Simulation summary

compound	case	theory	remark	A$_{iso}$(⁷⁵As) [MHz]	axial hyperfine interaction parameter b for ⁷⁵As (where A∥ = a + 2b) [MHz]
cubic GaAs	Os substituting for Ga, charge 0, spin 1/2, about C3v symmetry, nucleus: As with 1 Os at 2.38 Å and 3 Ga at 2.46 to 2.49 Å, 2.38 Å from the atom with the most spin, mean of 3 alike	r²SCAN on HSE06 geometries	sensitive to the k-mesh; rough, as it's sensitive to the k-mesh; the isotropic part lacks core polarization; in a test radical the isotropic part was over 25% off the all-electron value	-13.5	-3.16